DFT results

Formula, Space group, Theory, Volume [A^3/atom]
SnBr2, Fm-3m, r2SCAN+rVV10, 31.4
LiVCl3, P63/mmc, PBE, 28.8
NaPS3, Cm, HSE06, 22.8
Tl3VO4, Ama2, r2SCAN, 19.3